DFT results

ordered Sr0.75Ca0.25O in Pm-3m, No. 221, temperature: 300 by self-consistent phonons (a learned potential corrected by r²SCAN, on DFT's structure as the potential relaxed it when warm) → lowest static frequency in the superlattice at 300 K by SCPH in a potential corrected to r2SCAN 72 cm⁻¹, static frequency of the softest mode that doubles the cell at 300 K by SCPH in a potential corrected to r2SCAN 92 cm⁻¹, static frequency of the lowest optical mode at Γ at 300 K by SCPH in a potential corrected to r2SCAN 121 cm⁻¹, static frequency of the lowest optical mode at Γ, if it's polar, at 300 K by SCPH in a potential corrected to r2SCAN 121 cm⁻¹, anharmonicity σ, with zero-point motion, at 300 K by SCPH in a potential corrected to r2SCAN 0.25, volume at 300 K by SCPH in a potential corrected to r2SCAN 16.64 Å³ per atom
S4SiZn2 in I-4, No. 82 by B3LYP → energy of formation -0.86 eV per atom
NNbZr(001) slab in P4/nmm, No. 129 by r²SCAN → work function 2.96 eV
Al2Cu4Mg3(20-1) slab in C2/m, No. 12 by r²SCAN → surface energy 1.38 J/m²